compound & system & functional & remark & barrier to diffusion (highest point of the easiest path through the glass, relative to the lowest site) [eV] \\
\hline
TiSi2O6 with an amorphous structure & one CH4 molecule, at one cell's bottleneck, in a ring of 3 Ti, 4 Si and 7 O atoms, centred 2.17 Å from the nearest atom of the undisturbed glass, closest contact H to O 2.09 Å & r2SCAN+rVV10 & not checked against measurements; a learned potential made the glass; counted from a lower form of the glass & 1.87 \\